With r²SCAN+D3(BJ), we obtain for C7H6N4Se (space group P-1) a calculated energy gap of 1.96 eV.